Computed values

| crystal | space group | case | theory | remark | formation energy from the elements [eV per atom] |
|---|---|---|---|---|---|
| O₂PrRb | R-3m | - | DFT (r2SCAN) | - | -2.91 |
| Zr5PbSe8 | C2/m | - | rVV10 | - | -1.07 |
| As₂BaNb | R-3m | - | optB88-vdW | doubtful: it includes the strain energy of another functional's geometry | -0.71 |
| Pd₄V₅W₃ | I4mm | ordered, space group I4mm, 33% unlike pairs | PET-OMat-S (machine-learned potential) | - | -0.07 |
| Hf3V2C4N | R3m | - | hybrid DFT (HSE06) | doubtful: it includes the strain energy of another functional's geometry | -0.90 |
| Se₄TiW | P2/m | - | SG4 | doubtful: it includes the strain energy of another functional's geometry | -0.73 |
| La₃N₃Ni₂P₂ | I4/mmm | - | DFT (PBEsol) | - | -1.31 |
| Ca2HfO4 | I4/mmm | - | DFT (PBEsol) | - | -3.22 |
| AlNaS₂ | R-3m | - | DFT (PBEsol) | - | -0.98 |
| AsCaS₃ | R-3 | - | rev-vdW-DF2 | - | -0.94 |
| CaSSeY | P4mm | - | SevenNet-0 (machine-learned potential) | - | -1.94 |
| Hf4MgN2S | P-6m2 | - | LAK | doubtful: it includes the strain energy of another functional's geometry | -1.23 |
| BiCoO₃ (bismuth cobaltite) | R3m | - | MS-B86bl | doubtful: it includes the strain energy of another functional's geometry | -0.92 |
| CaMg₆Pr | P-6m2 | - | MACE-MPA-0 (machine-learned potential) | - | -0.07 |
| AuBr₂ClK₂Rb₂ | P2/m | - | hybrid DFT (HSE06) | - | -1.52 |
| LiMnAsO | Pmma | - | WC | - | -1.13 |
| Ag₃Ir₄ | I4/mmm | - | DFT (r2SCAN) | - | 0.22 |
| AsAuMg | P6₃/mmc | - | DFT-LDA | - | -0.20 |
| Co₃TiW | Cc | - | DFT (r2SCAN) | - | 0.04 |
| CoPt₅ | Cmmm | - | DFT (PBEsol) | - | -0.05 |
| AlCd₂In₃Se₈ | R-3m | - | DFT (r2SCAN) | - | -0.76 |
| AlIr₂Mn | P4/mmm | - | hybrid DFT (HSE06) | - | -0.79 |
| AcClFeO₆ | P312 | - | DFT (r2SCAN) | - | -1.18 |
| AgCoNi | P3m1 | - | SevenNet-0 (machine-learned potential) | - | 0.24 |
| C₃Lu₂Mo₂ | C2/m | - | DFT (PBEsol) | - | -0.42 |
| Pb2Hg2STe3 | P3m1 | - | MACE-MPA-0+D3(BJ) (machine-learned potential) | - | -0.11 |
| Hf2Ni4ZnGa | P-3m1 | - | DFT-LDA | doubtful: it includes the strain energy of another functional's geometry | -0.54 |
| C₁₀H₁₀Cl₂N₂Pd | C2/m | - | r2SCAN+SOC | doubtful: it includes the strain energy of another functional's geometry | -0.16 |
| Nb4Al3Mo2 | P-3m1 | - | MS1 | - | -0.13 |
| CrFe₂MoTi₄ | P4/mmm | - | AM05 | doubtful: it includes the strain energy of another functional's geometry | -0.19 |
| Ag₅Ni₃ | P2/m | - | r2SCAN+rVV10 | - | 0.21 |
| CoFe₂NiPd | P4mm | - | hybrid DFT (HSE06) | doubtful: it includes the strain energy of another functional's geometry | -0.25 |